Simulation summary

RPBE on r2SCAN geometries run on ZrB2 [P6/mmm], Si on Zr's site (remark: not checked against measurements; may not be converged with the cell's size) finished: Si impurity formation energy, referenced to bulk Si and bulk Zr = 5.86 eV
r2SCAN run on amorphous InZnO_x (In/Zn = 2/1), O atom (bonded to 3 In; 3.89 Å from the defect) at an O vacancy holding one H (charge +1; as H on metal; the missing O was bonded to 3 In; nearest metals In at 2.0 Å, In at 2.3 Å, In at 3.4 Å, In at 3.6 Å and In at 3.8 Å) (remark: such values missed their lab check; a learned potential made the glass) finished: C_Q(¹⁷O) = 3.16 MHz, EFG tensor asymmetry = 0.62